HSE06 predicts that the point defect Cu_Ir (site 2 of 2) in Ir6MoV [P-6m2, hexagonal] (16.7% Cu) has a DOS near E_F (about ±0.4 eV) of 0.453 states/eV per atom.
r2SCAN gives the point defect Ni_Cu in Cu3AsS4 [P-43m, cubic] (1 in 12) a unit-cell parameter a of 5.254 Å, an average distance from the dopant site to its 4 nearest neighbors of 2.177 Å and a volume change per atom of -0.330 %.